First-principles data

| crystal | space group | method | m_e* [mₑ] |
|---|---|---|---|
| Ca3SbBr2Cl | P4/mmm, no. 123 | MGGAC | 0.44 |